According to r2SCAN, WRu2P in P4/mmm has a volume of 13.4 Å³/atom.